DFT results

Crystal; Space group; Case; experiment; Theory; Remark; Elastic Debye temperature [K]
orthorhombic Ru2BC3; No. 42; -; -; DFT (PBEsol); -; 656.1
H8Ni3P2O12; P21/c; -; -; DFT (PBEsol); -; 591.4
orthorhombic NaAu3ZrSe2S2; No. 35; -; -; DFT (PBEsol); -; 171.2
Nb3Rh; Cmcm; -; -; DFT (PBEsol); -; 369.3
rock-salt SrO; -; -; Debye temperature = 438.1 K (rock salt, 298 K, from elastic constants, Hill average of single-crystal elastic constants, ultrasonic pulse); DFT (PBEsol); -; 439.7
monoclinic ordered BeGeP1.5Sb0.5; No. 5; -; -; DFT (PBEsol); -; 455.5
tetragonal IrPd; No. 141; -; -; HSE06 hybrid DFT; -; 367.2
CsNa5As2; Immm; -; -; r2SCAN meta-GGA; -; 166.7
Cd5SeTe4; I-4; -; -; DFT (PBEsol); -; 163.4
monoclinic ZrNbIr10; No. 12; -; -; r2SCAN meta-GGA; -; 422.4
monoclinic In8N2AsP3Sb2; No. 5; -; -; SevenNet-0 (machine-learned potential); -; 184.9
tetragonal Cs2SiCl5Br; No. 107; -; -; DFT (PBEsol); -; 146.1
monoclinic TaCo2B; No. 14; -; -; r2SCAN meta-GGA; -; 524.1
monoclinic ordered ZrMoSi0.25Ge0.75; No. 6; -; -; DFT (PBEsol); -; 449.3
rhombohedral LaTlS2; No. 166; on the lattice of LaTlSe2; -; optB88-vdW; -; 190.8
rhombohedral LiBrI6; No. 166; -; -; DFT (PBEsol); -; 111.8
cubic VPt3; No. 221; -; -; DFT (PBEsol); -; 355.8
tetragonal CrIr2Zn; No. 123; -; -; DFT (PBEsol); -; 409.3
trigonal ordered Mg0.5Cd0.25Zn0.25S; No. 156; -; -; DFT (PBEsol); -; 294.5
orthorhombic TaRh2B4; No. 71; -; -; HSE06 hybrid DFT; -; 643.7
cubic HfMnCoRh; No. 216; -; -; DFT (PBEsol); -; 315.7
tetragonal Co2TaAl; No. 123; -; -; r2SCAN meta-GGA; -; 444.2
cubic Cr2As; No. 225; -; -; PET-OMat-S (machine-learned potential); not the ground state; 374.9
orthorhombic ordered Hg0.5Zn0.5Se0.5Te0.5; No. 25; -; -; r2SCAN meta-GGA; -; 180.2
triclinic CsPH; No. 1; -; -; HSE06 hybrid DFT; -; 115.9
orthorhombic Pt3Ag5; No. 65; -; -; DFT (PBEsol); -; 237.4
rhombohedral BiCuO2; No. 166; -; -; r2SCAN meta-GGA; -; 218.2
Au2Ag3; I4/mmm; -; -; SevenNet-l3i5 (machine-learned potential); -; 158.6
orthorhombic Cd3S2Te; No. 71; -; -; DFT (PBEsol); -; 258.1
hexagonal Mn4AuC2As; No. 187; -; -; r2SCAN meta-GGA; -; 414.8
monoclinic ordered Li0.5Na0.5BiSe2; No. 10; -; -; r2SCAN meta-GGA; -; 221.6
orthorhombic Sc2SbTe; No. 59; -; -; r2SCAN meta-GGA; -; 311.0